Calculated properties

With r²SCAN+rVV10, we obtain for the (100) surface of ZnGa2Cl4 in P21/c a surface energy of 0.10 J/m².
Calculations on Ti₆Mo₉CuZnGe₄C₁₂ in P3, No. 143 with r2SCAN yield a shear modulus of 128 GPa and a Young's modulus of 325 GPa.